TiTaC2 [R-3m]
functional: DFT-PBEsol
formation energy: -0.9 eV per atom